Calculated properties

hexagonal Fe2Lu [No. 194]
functional: r2SCAN
average volume per atom: 15.8 Å³/atom